Computed values

| compound | symmetry | functional | result |
|---|---|---|---|
| potassium germanium iodide (KGeI3) | R3c, rhombohedral | DFT-HSE06 | computed energy gap 1.81 eV |
| Pr2ScPt2 | R-3 | DFT-PBEsol | Eg (PBEsol, f bands excluded, Hubbard-I valence) 0.0 eV |